First-principles data

DFT-PBEsol gives ⅔ As + ⅓ P on Ge(111) at +0.7% strain a grafting energy of 0.338 eV per site.
DFT-r2SCAN gives hexagonal GaPd2Pt3 (space group P63/mcm) a density of 16.09 g/cm³, an energy above competing phases of 9 meV/atom, a cohesive energy of 5.01 eV/atom and a states at Fermi level of 0.60 per eV per atom.
DFT-PBE predicts that the (10-1) surface of monoclinic NiTh (space group P21/m) (without spin polarization) has a surface energy of 1.18 J/m2.
DFT-HSE06 predicts that cubic AgAl5S8 (space group P4332) has a calculated least direct gap of 2.16 eV.
ΔSCF with r²SCAN (spin-purified singlet) gives hBN with substitutional C at B(-1,0), B(0,0), B(1,0), B(1,1), N(-1,-1), N(0,-1), N(1,0) and substitutional Be at B(0,1) under (+1, +2)% strain a zero-phonon line of 2.625 eV.
DFT-r2SCAN predicts that trigonal CaMg2N2 (calcium magnesium nitride) (space group P-3m1) has a net moment of 0.00 μB/atom.
VASP (PBEsol) gives GaSe with 10^18 phosphorus dopant atoms per cubic centimetre, synthesized at 900 °C with the anion share set to 0.75 a log10 of the holes per cm³ of 17.39, an acceptor level of 0.102 eV, a log10 of the compensating charge per cm³ of 17.49 and a supersaturation of -0.121 eV.
VASP (PBE+U) gives Ba in 10 nm of Ga24In12N36 a level above the valence edge of 0.9872 eV, a barrier to electron capture of 0.228 eV, a log10 of the SRH lifetime of -7.19 s and an internal quantum efficiency at 1000 A/cm² of 49.7 %.
Our DFT code (LDA) predicts that the TiN/1.8 nm HfO2/0.75 nm SiO2 gate stack with a capping plane containing 1 Al and 1 Y and a contact plane containing 4 Pt has a threshold voltage of 2.38 V, a log10 of the gate leakage of -34.8 A/cm², a channel charge of 5.08e-29 10¹²/cm², an effective work function of 6.58 eV and a work of separation of 4.87 J/m².
DFT-r2SCAN predicts that cubic Cs2F6Pd (space group Fm-3m) has a density of 4.41 g/cm³, an energy above competing phases of -70 meV/atom and a cohesive energy of 3.53 eV/atom.
DFT-r2SCAN predicts that Si: the Si(001) surface with 3 Al and 1 O added, structure cd44dc has an energy from the start of -0.96 eV.
DFT-r2SCAN gives H at an interstitial site in orthorhombic COs2SiY (space group Cmcm) a binding energy of one added H atom of -0.52 eV, a volume that one added H atom takes up of 2.0 Å³ and a change of the cell's net moment with one H atom added of 0.00 μB.